Calculated properties

Compound	Space group	Method	Shear modulus [GPa]	Young's modulus [GPa]
AgMnF6	P-1	r2SCAN+U	18	45